Computed values

Zn₃PdSr [I4mm, No. 107] was studied in HSE06, where its calculated energy gap equals 0.00 eV.